Computed values

Q: What does r²SCAN give for a neutral aluminum-site vacancy (V_Al) in Y8GaAl2 (space group P-1) (33 atoms per supercell)?
A: The average displacement of first-nearest-neighbor atoms away from the defect site is -0.065 Å and the maximum host-atom displacement is 1.086 Å.

Q: What does r²SCAN give for a neutral sulfur-site vacancy (V_S) (site 3 of 5) in CdHg3ZnS5 (space group Cm) (30 atoms per supercell)?
A: The average displacement of first-nearest-neighbor atoms away from the defect site is -0.383 Å and the maximum host-atom displacement is 0.754 Å.

Task: estimate the r²SCAN result for a neutral Ge-on-Te antisite (site 2 of 2) in Sc8Ge3BiTe4 (space group R-3m) (32-atom cell).
Answer: average displacement of first-nearest-neighbor atoms away from the defect site -0.192 Å and maximum host-atom displacement 0.204 Å

Task: estimate the r²SCAN result for neutral antisite sulfur on the tellurium sublattice (S_Te) (site 1 of 2) in Y8As3Te4S (space group R-3m) (32 atoms per supercell).
Answer: average displacement of first-nearest-neighbor atoms away from the defect site -0.176 Å and maximum host-atom displacement 0.176 Å

Q: What does r²SCAN give for neutral antisite arsenic on the phosphorus sublattice (As_P) in Ga3PAs2 (space group C222_1) (24 atoms per supercell)?
A: The average displacement of first-nearest-neighbor atoms away from the defect site is 0.057 Å and the maximum host-atom displacement is 0.059 Å.

Task: estimate the r²SCAN result for neutral antisite scandium on the vanadium sublattice (Sc_V) in ScV2Ga4 (space group I4/mmm) (28 atoms per supercell) (remark: doubtful).
Answer: average displacement of first-nearest-neighbor atoms away from the defect site 0.065 Å and maximum host-atom displacement 0.077 Å

Task: estimate the GGA-PBEsol result for neutral antisite selenium on the vanadium sublattice (Se_V) (site 1 of 3) in V5Se8 (space group C2/m) (26 atoms per supercell).
Answer: average displacement of first-nearest-neighbor atoms away from the defect site 0.127 Å and maximum host-atom displacement 0.320 Å

Q: What does r²SCAN give for a neutral antimony-site vacancy (V_Sb) (site 5 of 5) in In6GaAs2Sb5 (space group Cm) (42 atoms per supercell)?
A: The average displacement of first-nearest-neighbor atoms away from the defect site is -0.402 Å and the maximum host-atom displacement is 0.592 Å.

Q: What does r²SCAN give for a neutral Ga vacancy in LaCu3Ga4 (space group P4/mmm) (32-atom cell)?
A: The average displacement of first-nearest-neighbor atoms away from the defect site is -0.016 Å and the maximum host-atom displacement is 0.075 Å.

Task: estimate the r²SCAN+D3(BJ) result for a neutral sulfur-site vacancy (V_S) (site 1 of 10) in Hf2Zr2NbS10 (space group P3m1) (45 atoms per supercell).
Answer: average displacement of first-nearest-neighbor atoms away from the defect site 0.281 Å and maximum host-atom displacement 0.306 Å

Q: What does r²SCAN give for a neutral arsenic-site vacancy (V_As) in Ga6N2P3As (space group P3m1) (48 atoms per supercell)?
A: The average displacement of first-nearest-neighbor atoms away from the defect site is -0.127 Å and the maximum host-atom displacement is 0.322 Å.

Q: What does r²SCAN give for a neutral rhodium-site vacancy (V_Rh) in Ti5Rh3 (space group P6_3/mcm) (32 atoms per supercell)?
A: The average displacement of first-nearest-neighbor atoms away from the defect site is -0.012 Å and the maximum host-atom displacement is 0.282 Å.

Q: What does r²SCAN give for a neutral selenium-site vacancy (V_Se) (site 4 of 4) in NaCr5Se8 (space group C2/m) (28 atoms per supercell)?
A: The average displacement of first-nearest-neighbor atoms away from the defect site is 0.151 Å.

Task: estimate the r²SCAN result for a neutral Cs vacancy in Cs2PbF6 (space group P-3m1) (27-atom cell).
Answer: average displacement of first-nearest-neighbor atoms away from the defect site 0.084 Å and maximum host-atom displacement 0.135 Å

Q: What does r²SCAN give for a neutral aluminum-site vacancy (V_Al) in Ir7Al (space group Fm-3m) (32 atoms per supercell)?
A: The average displacement of first-nearest-neighbor atoms away from the defect site is -0.025 Å and the maximum host-atom displacement is 0.025 Å.

Task: estimate the r²SCAN result for neutral antisite platinum on the rhodium sublattice (Pt_Rh) in RhPtGa4 (space group P4/mmm) (48 atoms per supercell).
Answer: average displacement of first-nearest-neighbor atoms away from the defect site 0.043 Å and maximum host-atom displacement 0.045 Å

Q: What does r²SCAN give for a neutral platinum-site vacancy (V_Pt) in BaPtZn3 (space group I4mm) (25 atoms per supercell)?
A: The average displacement of first-nearest-neighbor atoms away from the defect site is 0.451 Å and the maximum host-atom displacement is 0.488 Å.

Q: What does r²SCAN+D3(BJ) give for neutral antisite indium on the selenium sublattice (In_Se) (site 3 of 4) in InGa3Te2Se2 (space group P3m1) (48 atoms per supercell)?
A: The average displacement of first-nearest-neighbor atoms away from the defect site is 0.174 Å and the maximum host-atom displacement is 0.221 Å.

Q: What does r²SCAN give for neutral antisite arsenic on the indium sublattice (As_In) (site 1 of 5) in In5AlAs4Sb2 (space group P1) (24 atoms per supercell)?
A: The average displacement of first-nearest-neighbor atoms away from the defect site is -0.013 Å and the maximum host-atom displacement is 0.025 Å.

Task: estimate the r²SCAN result for a neutral indium-site vacancy (V_In) (site 1 of 3) in PdIn6 (space group P4/mmm) (28 atoms per supercell).
Answer: average displacement of first-nearest-neighbor atoms away from the defect site -0.073 Å and maximum host-atom displacement 0.124 Å

Task: estimate the r²SCAN+D3(BJ) result for a neutral tantalum-site vacancy (V_Ta) (site 1 of 2) in Ta2W2S3Se5 (space group Pm) (24 atoms per supercell).
Answer: average displacement of first-nearest-neighbor atoms away from the defect site 0.076 Å and maximum host-atom displacement 0.531 Å

Task: estimate the r²SCAN result for a neutral Pb-on-Se antisite (next to 2 Pb and 4 Sn) in PbSn4Se5 (space group C2/m) (30-atom cell).
Answer: average displacement of first-nearest-neighbor atoms away from the defect site 0.032 Å and maximum host-atom displacement 0.258 Å

Task: estimate the r²SCAN result for neutral antisite iron on the nickel sublattice (Fe_Ni) (site 2 of 2) in FeRhNi6 (space group P-6m2) (24 atoms per supercell).
Answer: average displacement of first-nearest-neighbor atoms away from the defect site 0.007 Å and maximum host-atom displacement 0.014 Å

Q: What does r²SCAN give for a neutral indium-site vacancy (V_In) (site 1 of 4) in In4GaAlP6 (space group P3m1) (48 atoms per supercell)?
A: The average displacement of first-nearest-neighbor atoms away from the defect site is -0.226 Å and the maximum host-atom displacement is 0.270 Å.